Calculated properties

With r2SCAN+rVV10, we obtain for Pna21 LiB3O5(100) on R-3c Ba3W2O9(01-12) a work of separation per unit area of 0.64 J m⁻², a shortest interatomic distance across the interface of 1.52 Å and an interface dipole of 1.25 eV. Calculations on ML WS$_2$ covered by cubic SrF$_2$ (111) with r2SCAN+rVV10 (remark: an idealized interface; this method failed its lab check) yield an inverse interface capacitance (electronic and ionic response) of 6.0 m²/F and an excess equivalent oxide thickness Δt$_{eq}$ with ions relaxed in the field of 2.1 Å. With dielectric-dependent PBE0, we obtain for amorphous Ba0.8Ga0.2O0.94N0.1 on GaN (remark: a learned potential made the glass) a theoretical gate dielectric bandgap of 2.946 eV. Calculations on a TiIr/α-Ga$_2$O$_3$ (11$\bar{2}$0) stack with r2SCAN with HSE06 band edges (remark: this method failed its lab check) yield an E$_c$ − E$_F$ at the interface of 0.64 eV and an E$_F$ − E$_v$ at the interface of 3.98 eV. Calculations on the Pr(0001) [P63/mmc]/Rb2PtCl6(110) [Fm-3m] interface with r2SCAN+rVV10 (remark: this method failed a lab check: work of separation) yield a work of separation per unit area of 2.10 J m⁻². Calculations on amorphous B$_{0.8}$Hf$_{0.2}$O$_{1.37}$N$_{0.15}$/ML WSe$_2$ with r2SCAN with hybrid band edges (remark: a learned potential made the glass; this method failed its lab check) yield a conduction band offset (B$_{0.8}$Hf$_{0.2}$O$_{1.37}$N$_{0.15}$ minus WSe$_2$) of 2.152 eV and a valence band offset (barrier for holes from WSe$_2$ into B$_{0.8}$Hf$_{0.2}$O$_{1.37}$N$_{0.15}$) of 4.079 eV. With r2SCAN+rVV10, we obtain for rhombohedral RbLuS$_2$ (0001) covered by orthorhombic Zr$_3$AlN (001) (remark: this method failed a lab check: work of separation) a work of separation per unit area of 0.26 J m⁻². Calculations on a MoTeSe/MoSSe van der Waals heterostructure with r2SCAN+rVV10 with HSE06 band edges yield a conduction band discontinuity ΔE$_c$ (positive if higher in MoTeSe) of -0.510 eV. With r2SCAN with HSE06 band edges, we obtain for Mn$_3$Pt deposited on amorphous SiO$_2$ (remark: a learned potential made the glass; doubtful) an E$_F$ − E$_v$ at the interface of 4.899 eV. Calculations on an Er$_5$Si$_3$/Si (111) stack, with interfacial As with r2SCAN with HSE06 band edges (remark: this method failed its lab check; 4f levels left out) yield an E$_c$ − E$_F$ at the interface of 0.32 eV and an E$_F$ − E$_v$ at the interface of 0.79 eV. With r2SCAN+rVV10, we obtain for tetragonal Ga$_2$AsP (001) [zincblende (100)] covered by cubic LuMg (100) (remark: this method failed a lab check: work of separation) a work of separation per unit area of 2.91 J m⁻². With r2SCAN+rVV10, we obtain for P63/mmc Pt2B(0001) on Pm-3m NdCd(110) a work of separation per unit area of 3.49 J m⁻², a shortest interatomic distance across the interface of 2.71 Å and a contact potential difference Φ(Pt$_2$B) − Φ(NdCd) of 1.80 eV. Calculations on hexagonal perovskite Ba$_5$Nb$_4$O$_{15}$ (0001) covered by monoclinic BiO$_2$ (100) with r2SCAN+rVV10 with HSE06 band edges yield a valence band discontinuity ΔE$_v$ (positive if higher in BiO$_2$) of -0.22 eV and a conduction band discontinuity ΔE$_c$ (positive if higher in BiO$_2$) of -2.01 eV. With r2SCAN+rVV10 with HSE06 band edges, we obtain for orthorhombic perovskite BaTiO$_3$ (100) covered by trigonal CaZn$_2$P$_2$ (0001) a valence band discontinuity ΔE$_v$ (positive if higher in CaZn$_2$P$_2$) of 3.05 eV and a conduction band discontinuity ΔE$_c$ (positive if higher in CaZn$_2$P$_2$) of 1.03 eV. With r2SCAN with hybrid band edges, we obtain for amorphous Dy2Ti2O7 on Ge7Sn (remark: a learned potential made the glass; this method failed its lab check; 4f levels left out) a conduction band offset (Dy$_2$Ti$_2$O$_7$ minus Ge$_7$Sn) of 2.353 eV and a valence band offset (barrier for holes from Ge$_7$Sn into Dy$_2$Ti$_2$O$_7$) of 2.746 eV. Calculations on a Ti$_5$Si$_3$/Si (001) stack, with interfacial Hf with r2SCAN with HSE06 band edges (remark: this method failed its lab check) yield an E$_c$ − E$_F$ at the interface of 0.24 eV and an E$_F$ − E$_v$ at the interface of 0.88 eV. Calculations on Cu$_3$Au (111)/AlF$_3$ (01$\bar{1}$2) with r2SCAN+rVV10 (remark: this method failed a lab check: a work of adhesion's change between two substrates) yield an interface separation energy of 0.44 J m⁻², a work of adhesion W$_{ad}$ (at most 2γ_metal) of 0.44 J m⁻² and a contact angle (CA) of 137 degrees. With r2SCAN+rVV10, we obtain for rhombohedral RbErO$_2$ (0001) covered by InSe (0001) (P6$_3$/mmc) a work of separation per unit area of 0.29 J m⁻², a shortest interatomic distance across the interface of 3.63 Å and an interface dipole of 2.64 eV. With r2SCAN+rVV10, we obtain for P4/mmm Sr2Nb5O9(001) on Fm-3m LaBi(100) a work of separation per unit area of 0.99 J m⁻², a shortest interatomic distance across the interface of 2.67 Å and a contact potential difference Φ(Sr$_2$Nb$_5$O$_9$) − Φ(LaBi) of -0.71 eV. With r2SCAN+rVV10, we obtain for cubic GaN (100) covered by D019 Ti$_3$Al (10$\bar{1}$0) (remark: this method failed a lab check: work of separation) a work of separation per unit area of 5.63 J m⁻². Calculations on I-42d CuGaTe2(110) on P-4m2 InGaAs2(112) [zincblende (110)], fit 2 with r2SCAN+rVV10 with HSE06 band edges (remark: not checked against measurements) yield a valence band discontinuity ΔE$_v$ (positive if higher in CuGaTe$_2$) of 0.12 eV and a conduction band discontinuity ΔE$_c$ (positive if higher in CuGaTe$_2$) of 0.76 eV. Calculations on cubic Ir (100) covered by cubic TiN (100) with r2SCAN+rVV10 yield a work of separation per unit area of 3.23 J m⁻², a shortest interatomic distance across the interface of 2.15 Å and a contact potential difference Φ(TiN) − Φ(Ir) of -2.91 eV. With r2SCAN+rVV10, we obtain for Pd (111)/corundum-structured Al$_2$O$_3$ (11$\bar{2}$0) (remark: this method failed a lab check: a work of adhesion's change between two substrates) an interface separation energy of 1.23 J m⁻², a work of adhesion W$_{ad}$ (at most 2γ_metal) of 1.23 J m⁻² and a contact angle (CA) of 111 degrees. Experiment gives Pd on Al2O3 (α) a work of adhesion of 1 J/m² ((0001) face, liquid metal, in He, sessile drop contact angle). With a dielectric-dependent hybrid with spin–orbit coupling, we obtain for the β-Al$_{1.25}$In$_{0.25}$Ga$_{0.5}$O$_3$/β-Ga$_{0.75}$Al$_{1.25}$O$_3$ heterojunction on β-Ga$_2$O$_3$(010) (remark: this method failed a lab check: barrier for holes) a valence band discontinuity ΔE$_v$ (positive if higher in β-Al$_{1.25}$In$_{0.25}$Ga$_{0.5}$O$_3$) of -0.072 eV. With r2SCAN+rVV10 with HSE06 band edges, we obtain for monoclinic MoO$_2$ (10$\bar{1}$) deposited on orthorhombic SnWO$_4$ (010) (remark: this method failed a lab check: a barrier's change between two metals on one substrate) an E$_c$ − E$_F$ at the interface of 0.37 eV and an E$_F$ − E$_v$ at the interface of 1.41 eV. With r2SCAN+rVV10, we obtain for monoclinic MoO$_2$ (10$\bar{1}$) covered by cubic CoSi$_2$ (111) a work of separation per unit area of 1.81 J m⁻², a shortest interatomic distance across the interface of 1.66 Å and a contact potential difference Φ(CoSi$_2$) − Φ(MoO$_2$) of 0.42 eV. Calculations on ZnS0.1875Se0.6875Te0.125/ZnSe on GaAs(001) with HSE06 with spin–orbit coupling yield a conduction band discontinuity ΔE$_c$ (positive if higher in ZnSe) of -0.012 eV, a valence band discontinuity ΔE$_v$ (positive if higher in ZnS$_{0.1875}$Se$_{0.6875}$Te$_{0.125}$) of 0.190 eV, a theoretical band gap of ZnS$_{0.1875}$Se$_{0.6875}$Te$_{0.125}$ of 2.141 eV and a theoretical band gap of ZnSe of 2.318 eV. With r2SCAN+rVV10 with HSE06 band edges, we obtain for Ir (111)/SrF$_2$ (111) an E$_c$ − E$_F$ at the interface of 4.23 eV. With r2SCAN+rVV10, we obtain for Fm-3m SrS(100) on P2/c ZnWO4(010) a work of separation per unit area of 0.56 J m⁻², a shortest interatomic distance across the interface of 2.42 Å and an interface dipole of -0.97 eV. Calculations on cubic Si (100) covered by tetragonal Si$_3$Ge (110) [diamond structure (100)], coincidence cell 2 with r2SCAN+rVV10 (remark: not checked against measurements) yield a valence band discontinuity ΔE$_v$ (positive if higher in Si$_3$Ge) of 0.22 eV and a conduction band discontinuity ΔE$_c$ (positive if higher in Si$_3$Ge) of -0.07 eV. When the interface of Si with Si0.75Ge0.25 is measured, the conduction band offset is 0 eV (in size, film, strained, on unstrained Si (y = 0), error 60 meV, in situ x-ray photoemission). When the interface of Si0.75Ge0.25 with Si is measured, the valence band offset is 0.13 eV (Si0.75Ge0.25's edge is the higher). With r2SCAN with HSE06 band edges, we obtain for Lu3Si5 on Si(001), with segregated S (remark: this method failed its lab check) an E$_c$ − E$_F$ at the interface of 0.01 eV and an E$_F$ − E$_v$ at the interface of 1.11 eV. With r2SCAN+rVV10, we obtain for cubic La$_2$O$_3$ (110) covered by defect chalcopyrite ZnAl$_2$Se$_4$ (100) a work of separation per unit area of 0.20 J m⁻², a shortest interatomic distance across the interface of 2.98 Å and an interface dipole of 0.23 eV.